formula; space group; system; theory; remark; result
antipolar Hf₀.₅Zr₀.₅O₂ (orthorhombic, Pbca, No. 61) with site occupancies of 3.12% Sc (cation) and 1.56% F (anion); -; σ = 0, single SQS configuration, Zr₁₆Hf₁₅ScO₆₃F; PBEsol; not checked against measurements; "shortest edge of the pseudocubic cell 5.007 Å; middle edge of the pseudocubic cell 5.062 Å; longest edge of the pseudocubic cell 5.232 Å"
cubic In₂O₃ (Ia-3) doped with 1.9×10²¹ cm⁻³ Se (6.25% of the In sites); -; neutral dopants periodically arranged on sites of symmetry 1 with 6-fold oxygen coordination, undoped lattice constants from r2SCAN, SOC omitted; LAK on r2SCAN geometries; "not checked against measurements; another form is close in energy, and other methods may prefer it"; "shift of the valence band edge on doping (aligned at the host's cores) -0.045 eV; spectral weight kept by the valence band edge 73 %; share of the valence band edge on Se 0.3 %; shift of the conduction band edge on doping (aligned at the host's cores) 0.330 eV; spectral weight kept by the conduction band edge 69 %; share of the conduction band edge on Se 6.0 %"
interstitial H in amorphous In-Ga-O with an In/Ga atomic ratio of 3/1; -; model 2 (180 atoms/cell); r2SCAN + transition-state theory; "a learned potential made the glass; the activation energy is too high, to judge by measurements"; log10 of the diffusivity's Arrhenius prefactor in cm²/s (charge +1, 100 to 400 °C) -2.7
Ge; No. 227; ordered alloy formed by replacing 1 out of every 16 Ge atoms with Si, neutral Ge₁₅Si supercell, space group F4̄3m, (111)[112̄] shear, all other stress components relaxed; r2SCAN; on a k-mesh that may miss the band edges; "calculated band gap (from the highest filled to the lowest empty level, so zero if the guest adds carriers, at 0% shear strain) 0.45 eV; calculated band gap (from the highest filled to the lowest empty level, so zero if the guest adds carriers, at 1.4% shear strain) 0.36 eV; calculated band gap (from the highest filled to the lowest empty level, so zero if the guest adds carriers, at 3.5% shear strain) 0.22 eV; calculated band gap (from the highest filled to the lowest empty level, so zero if the guest adds carriers, at 7% shear strain) 0.00 eV; calculated band gap (from the highest filled to the lowest empty level, so zero if the guest adds carriers, at 10.5% shear strain) 0.00 eV; calculated band gap (from the highest filled to the lowest empty level, so zero if the guest adds carriers, at 14% shear strain) 0.00 eV"